Ge2 N4 Zr1 (R3m) was studied in DFT (PBEsol) (remark: doubtful), where its harmonic mean of the directional hole effective masses equals 1.224 mₑ.

Within DFT (PBE), Ca1 O6 Pb1 Sn2 (Pmm2) (under 2.5 GPa) (remark: doubtful) is found to have a harmonic mean of the directional hole effective masses of 1.931 mₑ.

Within rSCAN, Be2 Cd1 N2 (P-3m1) is found to have a harmonic mean of the directional hole effective masses of 0.640 mₑ.

3C-SiC (biaxially strained by -3% in the (111) plane) was studied in GFN1-xTB (tight binding), where its harmonic mean of the directional hole effective masses equals 0.750 mₑ, its energy difference ΔE with respect to the unstrained lattice equals 32.89 meV/atom and its average in-plane stress (tensile positive) equals -16.27 GPa. In the lab, unstrained SiC (3C, F-43m) shows a hole mass of 0.45 m_e.

Ge5 N8 Sn1 (R-3m) (biaxially strained by -0.8% in the (11-20) plane) was studied in PBE+D3(BJ) (remark: doubtful), where its harmonic mean of the directional hole effective masses equals 1.025 mₑ.

Within DFT (PBE), Al1 In3 O6 (R3) (+3% shear, axes [11-20] and [0001]) (remark: doubtful) is found to have a harmonic mean of the directional hole effective masses of 2.509 mₑ.

Within DFT-LDA, defect chalcopyrite HgGa2Se4 (I-4) ([001] axis strained uniaxially by -0.75%) is found to have a harmonic mean of the directional hole effective masses of 0.200 mₑ.

h-BN (P63/mmc) (-3% uniaxial strain along [11-20]) was studied in GFN1-xTB (tight binding) (remark: doubtful), where its harmonic mean of the directional hole effective masses equals 1.230 mₑ.

In1 N8 Sc1 Y6 (P2/m) (biaxially strained by +0.5% in the (001) plane) was studied in optB88-vdW, where its harmonic mean of the directional hole effective masses equals 0.441 mₑ, its energy difference ΔE with respect to the unstrained lattice equals 0.821 meV/atom and its average in-plane stress (tensile positive) equals 1.842 GPa.

Bi1 Li1 O3 (R-3c) was studied in DFT (PBEsol) (remark: doubtful), where its harmonic mean of the directional hole effective masses equals 2.633 mₑ.

InAl3P2As2 (R3m) (at 1 GPa) was studied in PBE+D3, where its harmonic mean of the directional hole effective masses equals 0.271 mₑ.

Within DFT (PBEsol), Nb2 O6 Sr1 (P4/mmm) (biaxially strained by +2.25% in the (001) plane) (remark: doubtful) is found to have a harmonic mean of the directional hole effective masses of 1.492 mₑ.

F6 Hf1 Zn1 (Fm-3m) was studied in DFT (PBE) (remark: doubtful), where its harmonic mean of the directional hole effective masses equals 1.186 mₑ.

Within DFT (PBEsol), LiCuIn2Te4 (I-4) (+2% biaxial strain in the (001) plane) is found to have a harmonic mean of the directional hole effective masses of 0.193 mₑ, an energy difference ΔE with respect to the unstrained lattice of 3.224 meV/atom and an average in-plane stress (tensile positive) of 0.821 GPa.

Within DFT (PBEsol), Mo1 N8 W1 Zn6 (Pm) (biaxially strained by +1% in the (010) plane) is found to have a harmonic mean of the directional hole effective masses of 1.420 mₑ, an energy difference ΔE with respect to the unstrained lattice of 1.815 meV/atom and an average in-plane stress (tensile positive) of 2.532 GPa.

Within DFT-LDA, Mo1 S2 Se2 W1 (Pm) is found to have a harmonic mean of the directional hole effective masses of 0.809 mₑ.